Calculated properties

hexagonal SiC (silicon carbide) in P6_3mc, substitutional N on the C site at the Si core of the vacancy Frank partial, 4H polytype, Burgers vector 1/4[0001], line along ⟨11-20⟩, fault plane (0001), lowest core structure found, one defect per 12.3 Å of line
functional: DFT (r2SCAN)
remark: this method missed its lab check in Si
segregation energy to the dislocation with E_F at VBM + 0.57 eV, sign chosen so that positive means attraction: 0.40 eV
segregation energy to the dislocation with E_F at VBM + 1.74 eV, sign chosen so that positive means attraction: 0.80 eV